Computed values

Sc2InGaO6 (P-3m1)
functional: DFT (LDA)
heat of formation: -2.8 eV per atom

VSSe, sheet
functional: DFT (PBEsol)
remark: doubtful
D(E) averaged from about 0.2 eV below to about 0.2 eV above EF: 0.722 states/eV per atom
highest spin magnetic moment among all atomic sites: 0.320 Bohr magnetons

GaAlPSb (R3m), (10-10) in-plane biaxial strain of +1.5%
functional: DFT (r2SCAN)
theoretical band gap Eg: 0.4 eV

CuAu-ordered InGaP2, (001) in-plane biaxial strain of +3%
functional: DFT (PBE)
remark: doubtful
static relative permittivity: 16

La3YO6 (R-3), (0001) in-plane biaxial strain of -2%
functional: HSE06@PBE
theoretical band gap Eg: 5.5 eV

W2MoSi6 (Fmmm)
functional: PET-OMAD-S (machine-learned potential)
bulk modulus K: 211 GPa

LiCr2InF8 (I422), (001) in-plane biaxial strain of +1.2%
functional: DFT (PBE)
average volume per atom: 12 Å³ per atom

ScFe6Ga6 (Immm)
functional: DFT (PBE)
highest spin magnetic moment among all atomic sites: 1.940 Bohr magnetons

MoSSe (P-6m2)
functional: GFN1-xTB (tight binding)
remark: doubtful: it relaxed to a cell whose proportions differ from the given one's by over 8%
effective mass of electrons: 0.81 m₀

η-Cu2In (P63/mmc)
functional: DFT (PBE)
mean NN distance: 2.609 angstrom
lattice parameter along the a axis: 4.460 angstrom
unit cell dimension c: 5.353 angstrom
Cu-site bond distance averaged over the first neighbor shell: 2.827 angstrom
experimental value: a = 4.29 Å (NiAs type, room-temperature phase)

MnCoF2Cl2 (Cmmm)
functional: DFT (PBE)
net magnetic moment μ: 0.3 Bohr magnetons per atom

TaSn2Se6 (P-3m1), lattice fixed to that of VSn2Se6
functional: PBE+D3(BJ)
mean NN distance: 2.676 angstrom
average of the 6 shortest interatomic distances from the Ta site: 2.643 angstrom